compound  theory  adatom local spin magnetic moment, magnitude, by Hirshfeld analysis at the energetically most favourable site [μ_B]
individual Sb atom on the (0001) surface of Co  RPBE  0.17